First-principles data

HSE06 on r2SCAN+rVV10 geometries gives polar orthorhombic (Pca21) HfO2 with Si on 3.12% of the cation sites and Ti on 3.12% of the cation sites (σ = 0, one Hf30SiTiO64 SQS supercell, coherent polarization reversal with polar/spacer layer exchange) a theoretical band gap (at the transition state) of 5.1 eV.